First-principles data

Task: estimate the rev-vdW-DF2 result for the band of the symmetric Rh-O stretch of O bonded to three Rh (2 modes per cell) at the reacting site after the step O2 → O* + O* (O2 dissociates at its O-O bond) on clean Rh(111) surface (1.0 nm² cell) (remark: not checked against measurements; the product may have lower forms).
Answer: IR band intensity per simulation cell (electric field along the surface normal) 9.4 km/mol

Q: What does rev-vdW-DF2 give for the elementary step C$_{2}$H$_{2}$* → CHC* + H* over Al/Ir-terminated IrAl(110) with 15.6 Al adatoms per nm² (1.02 nm² cell)?
A: The length of the breaking C-H bond in the transition state is 1.70 Å, the magnitude of the TS imaginary frequency with the slab atoms held fixed is 844 cm^-1 and the change in forward activation energy on including zero-point energy is -0.17 eV.

Q: What does HSE06 at r2SCAN's lattice give for the Nb–Si complex (Nb$_{\mathrm{Zr}}$–Si$_{\mathrm{Zr}}$) in baddeleyite (zirconium oxide) (charge +1, C1 symmetry, local vibrational mode: the highest of 2, mainly a stretch of O-Si) (remark: its lab check passed, but had no case like this)?
A: The harmonic wavenumber is 941 cm^-1.

Task: estimate the HSE06 result for nitrogen on the oxygen site with added hydrogen near the interface of a-Al$_{2}$O$_{3}$ on a-InGa$_{3}$Zn$_{2}$O$_{8}$ (6.3 Å into the amorphous InGa3Zn2O8 from interface 1) (remark: one site in one model; includes a wider rearrangement of the stack; an unsure charge correction; not checked against measurements).
Answer: energy required to remove the H atom to a free neutral atom at fixed defect charge +3 1.75 eV

Q: What does r2SCAN give for Sc on Ga's site next to a vacancy of N in wurtzite GaN (space group P63mc) (in its lowest form at each charge) (remark: the spin is unsure; not checked against measurements)?
A: The lowest principal value of the elastic dipole tensor for q = -1, E$_{F}$ = E$_{VBM}$ (positive = expansive) is -0.3 eV, the intermediate principal double-force moment of the defect (elastic dipole, positive = expansive), charge -1, Fermi level at the top of the valence band is 4.7 eV and the maximum principal elastic dipole, charge -1, E$_{F}$ − E$_{VBM}$ = 0 (positive for expansion) is 7.6 eV.

Q: What does DD-PBE0 on HSE06 geometries give for Zn on Al's site next to a vacancy of O in alpha-Al2O3 (space group R-3c) (charge 0, spin 1/2, about C1 symmetry, nucleus: O with 3 Al at 1.80 to 1.94 Å and 1 Zn at 2.17 Å, 2.17 Å from the atom with the most spin)?
A: The isotropic ¹⁷O hyperfine constant A$_{iso}$ is -23.9 MHz, the anisotropic ¹⁷O hyperfine coupling constant b (A∥ = a + 2b) is -5.07 MHz and the N↑ − N↓ in the atom's Voronoi cell is 0.030 electrons.

Q: What does r2SCAN give for Si-site Tc (Tc$_{\mathrm{Si}}$) in β-trisilicon tetranitride (net spin 2 μB at charge +1 and 1 μB at charge 0) (remark: such values missed their lab check)?
A: The emission bandwidth at 0 K for electron capture by a center of charge +1 is 0.49 eV and the emission linewidth at 0 K for hole capture by the 0 charge state is 0.49 eV.

Task: estimate the r2SCAN result for Ge (Fd-3m) doped with 1.56 at.% substitutional V (6.8×10²⁰ cm⁻³) (periodic array of neutral dopants, at the undoped r2SCAN lattice, no spin-orbit coupling, conduction band edge taken at L) (remark: not checked against measurements).
Answer: total magnetic moment per dopant 2.35 μ_B, V local moment 2.06 μ_B and spin magnetic moment on the atoms coordinating V -0.14 μ_B

Task: estimate the r2SCAN result for an extra Rh atom in amorphous Ta2O5 (Fermi level at mid-gap) (remark: not checked against measurements; a learned potential made the glass).
Answer: thermodynamically stable charge state 2 e

Task: estimate the r2SCAN result for Au_Zr substitutional defect in amorphous Ru$_{50}$Zr$_{50}$ (mean over sites) (remark: not checked against measurements; a learned potential made the glass; some hops end in hardly any well; only 1 site gave a value; sites were chosen for an easy hop of the host's atom).
Answer: vacancy exchange barrier with a neighboring Zr vacancy 0.49 eV

Q: What does r2SCAN give for a Ga atom (bonded to 4 O; 2.54 Å from the defect) at an O vacancy with one H 4.6 Å away (charge +1; as H on metal; the missing O was bonded to 1 In and 3 Zn; the metals nearest to the vacant site are Zn at 1.9 Å, Zn at 2.3 Å, In at 2.6 Å, Zn at 2.9 Å and Ga at 3.2 Å) in amorphous InGaZnO$_{4}$ generated with a cooling rate of 270 K/ps (remark: not checked against measurements; a learned potential made the glass; includes a lasting rearrangement of the glass; without the cell's charged background, about 0.2 eV higher per unit of positive charge; with the core hole its sign may differ)?
A: The initial-state Ga 1s core-level binding energy shift relative to the Ga average in the defect-free film is -0.12 eV and the initial-state gallium 1s core-electron binding energy minus that of the same atom without the defect is -0.03 eV.

Task: estimate the r2SCAN molecular dynamics result for the recoil ejection of Br from the surface of clean Cu(110) + 2.8 Br/nm² (kick along the outward normal to the Br atom, which has 2 Br-Cu bonds to the surface and is outermost, 0.72 nm² cell at 0 K, one trajectory after a recoil of 3.941 eV).
Answer: out-of-plane kinetic energy of the bromine atom at 17.18 fs 3.31 eV, out-of-plane kinetic energy of the bromine atom at 37.69 fs 2.32 eV, out-of-plane kinetic energy of the bromine atom at 62.6 fs 1.52 eV, out-of-plane kinetic energy of the bromine atom at 87.82 fs 1.08 eV, out-of-plane kinetic energy of the bromine atom at 123.06 fs 0.79 eV and out-of-plane kinetic energy of the bromine atom at 158.93 fs 0.67 eV

Task: estimate the vdW-DF2 result for CO on O-precovered Pt(111) (quarter monolayer, fcc hollows, 2×2 periodicity) (coverage 0.94 per nm², reacted: CO2 (with O from the surface, unbound)) (remark: not checked against measurements; the product may have another structure in this method; other products may be lower).
Answer: reactive adsorption energy from the gas (negative if exothermic) -1.86 eV

Q: What does optB86b-vdW on r2SCAN geometries give for Zr diffusion by exchange with a vacancy in RuTi (space group Pm-3m) (on Ti's site, paired with a vacancy of Ti) (remark: not checked against measurements; an upper bound; activation energies built on it missed their lab check)?
A: The barrier to long-range 3D migration is 2.56 eV and the peak energy of the highest impurity–vacancy exchange step, measured from the most strongly bound impurity–vacancy pair is 2.43 eV.

Task: estimate the rev-vdW-DF2 on r2SCAN+rVV10 geometries result for one H2 molecule in As$_{2}$Se$_{3}$ in the amorphous state (at one cell's bottleneck, centred 2.39 Å from the nearest atom of the undisturbed glass, closest contact H to Se 2.46 Å) (remark: not checked against measurements; a learned potential made the glass; a lower path may be missing; the top is approximate, as no saddle converged).
Answer: energy barrier for permeation from the gas phase to the highest saddle point on the most favourable path through the glass 0.45 eV and overall diffusion barrier along the optimal minimum-energy path (MEP) through the glass, referenced to the lowest-energy site 0.56 eV

Task: estimate the ωB97M-V//ωB97X-D3(BJ) (ωB97X-V for some structures) result for the gas-phase ligand exchange WHBr4 + SiH4 → WH2Br3 + SiH3Br.
Answer: Eckart tunneling correction factor for the highest transition state at 100 °C 1, Eckart tunneling correction factor for the highest transition state at 200 °C 1, Eckart tunneling correction factor for the highest transition state at 300 °C 1 and Eckart tunneling correction factor for the highest transition state at 400 °C 1

Q: What does r2SCAN give for In-site Rh (Rh$_{\mathrm{In}}$) in indium monophosphide (net spin 1 μB at charge +1 and 2 μB at charge 0) (remark: the spin is unsure; from an extrapolated curve; such barriers missed their lab check, and real ones can be far lower)?
A: The classical electron-capture energy barrier from the crossing of the configuration-coordinate curves, initial charge +1 is 0.36 eV and the classical barrier for hole capture at charge state 0 (configuration-coordinate diagram) is 0.16 eV.

Task: estimate the rev-vdW-DF2 result for the reaction Ru(cymene)(tmm)* → Ru(cymene)* + tmm* on Ru(0001) precovered with 7.5 NH per nm² (1.59 nm² cell, cymene: p-cymene, tmm: trimethylenemethane) (remark: this method missed its lab check on clean surfaces' barriers; the layer has a lower arrangement that the search missed; the layer rearranges into a lower form than its reference; only an estimate, as no saddle converged).
Answer: E$_{a}$ from the adsorbed reactant 2.59 eV and saddle-point energy with respect to the gaseous reactant 1.63 eV

Q: What does HSE06 give for Co at an interstitial site (Co$_{\mathrm{i}}$) in rhombohedral lanthanum aluminum oxide (space group R-3c)?
A: The d$_{NN}$(Co–O) at q = +3 is 1.78 Å, the d$_{NN}$(Co–O) at q = +2 is 1.81 Å, the d$_{NN}$(Co–O) at q = +1 is 1.91 Å and the d$_{NN}$(Co–O) at q = 0 is 2.04 Å.

Q: What does r2SCAN give for a Ga vacancy near the Si$_{3}$N$_{4}$ interface on both polar faces of Al$_{0.25}$Ga$_{0.75}$N (3.9 Å into the Al0.25Ga0.75N from interface 2, the N face, (000-1), of Al0.25Ga0.75N against Si3N4, at a site bonded to 4 N) (remark: one site in one model; a nearby site is lower; a lower state of another sort isn't counted; the defect moves or rebonds away from this site; the same calculation in HSE06 missed its lab check)?
A: The (-1/-2) charge transition level above the VBM of Al$_{0.25}$Ga$_{0.75}$N is 1.48 eV.

Task: estimate the RPBE//r2SCAN+rVV10 result for the reaction H2S → SH* + H* (dissociative adsorption) on bare MgO(100) (1.41 nm² cell) (remark: not checked against measurements).
Answer: adsorption energy before reaction, E(adsorbed) − E(separated) 0.04 eV and reaction energy ΔE, separated reactants → product -0.09 eV

Q: What does transition-state theory on PBE0-D3(BJ) on r2SCAN+rVV10 geometries give for one Kr atom in amorphous Y2Si2O7 (remark: not checked against measurements; a learned potential made the glass; uncertain by an order of magnitude or more; a real film may be far more permeable; in some cells a lower path may be missing, or counted from a lower form of the glass)?
A: The dilute-gas permeability at 25 °C (log10 of the value in mol/(m s Pa), median of 5 cells) is -90.6, the dilute-gas permeability at 200 °C (log10 of the value in mol/(m s Pa), median of 5 cells) is -62.4, the dilute-gas permeability at 400 °C (log10 of the value in mol/(m s Pa), median of 5 cells) is -48.2 and the dilute-gas permeability at 900 °C (log10 of the value in mol/(m s Pa), median of 5 cells) is -33.7.

Task: estimate the r2SCAN on HSE06 geometries result for the N–Ti complex (N$_{\mathrm{O}}$–Ti$_{\mathrm{Hf}}$) in m-hafnium dioxide (charge +2, spin 1/2, on the O site with 3 Hf at a mean 2.08 Å, about C1 symmetry, nucleus: O with 3 Hf at 2.04 to 2.12 Å, 2.8 Å from the atom with the most spin) (remark: in a test radical the isotropic part was over 25% off the all-electron value).
Answer: isotropic ¹⁷O hyperfine constant A$_{iso}$ -6.62 MHz and anisotropic ¹⁷O hyperfine coupling constant b (A∥ = a + 2b) -3.45 MHz

Task: estimate the HSE06 on r2SCAN+rVV10 geometries result for AlGaSSe$_{2}$ monolayer (α-In$_{2}$Se$_{3}$ type, Se-Al-S-Ga-Se bottom to top) (the polar form is the one with its fourfold metal below, in the reversed form with its fourfold metal above, on the polar form's lattice) (remark: not checked against measurements; the polar form has no barrier to reversal).
Answer: vacuum-aligned VBM at Γ (upper-side vacuum) -5.183 eV and energy of the conduction band bottom at the zone centre with the top-side vacuum level set to zero -3.016 eV